First-principles data

- lanthanum nickel phosphide (LaNi2P2) (I4/mmm): r²SCAN shear modulus 50 GPa, Young's modulus 129 GPa